Computed values

Task: estimate the PBEsol result for gallium interfacial diffusion at the coincidence-lattice interface of Cu(111) against N-terminated WC-type TaN(0001) (periodic interface cell with 4:3 surface cells, 30° between the lattices, TaN strain -0.6% × -0.6%) (remark: the same calculation in r2SCAN missed its lab check; an idealized interface).
Answer: energy difference between substitutional Ga and the most stable state of Ga there 0.00 eV and energy of the Ga–vacancy pair on the Cu lattice sites above the Ga ground-state configuration there 0.35 eV

Q: What does PBEsol give for boundary diffusion of Ga in fcc Cu along the Σ11 (113)[11̄0] symmetric tilt boundary (remark: the same calculation in r2SCAN missed its lab check)?
A: The energy difference between substitutional Ga and the most stable state of Ga there is 0.00 eV, the energy of the Ga–vacancy pair on the Cu lattice sites above the Ga ground-state configuration there is 0.97 eV and the relative stability of the Ga interstitial/interstitialcy (energy above the lowest-energy Ga state there) is 2.12 eV.

Q: What does RPBE give for Ga diffusion along the Σ7 (21-30)[0001] symmetric tilt grain boundary in hcp Ru (remark: the same calculation in r2SCAN missed its lab check)?
A: The energy difference between substitutional Ga and the most stable state of Ga there is 0.00 eV, the energy of the Ga–vacancy pair on the Ru lattice sites above the Ga ground-state configuration there is 0.77 eV and the relative stability of the Ga interstitial/interstitialcy (energy above the lowest-energy Ga state there) is 1.31 eV.